{"compound": "tetragonal HoTiGe", "space_group": "No. 129", "system": "(100) surface plane, t_film = 4.0 Å", "method": "PBEsol", "γ_surf [J m⁻²]": 1.45}
{"compound": "monoclinic In2Ga2S3Se3", "space_group": "No. 5", "system": "(100) surface plane, t_film = 4.8 Å", "method": "HSE06", "remark": "doubtful: it includes the strain energy of another functional's geometry", "γ_surf [J m⁻²]": 0.24}
{"compound": "orthorhombic MgZn4Se4Te", "space_group": "No. 44", "system": "(010) surface plane, t_film = 8.2 Å", "method": "SG4", "remark": "doubtful: it includes the strain energy of another functional's geometry", "γ_surf [J m⁻²]": 0.35}
{"compound": "tetragonal Li2PbGeSe4", "space_group": "No. 121", "system": "(100) surface plane, t_film = 6.8 Å", "method": "SevenNet-l3i5 (machine-learned potential)", "γ_surf [J m⁻²]": 0.21}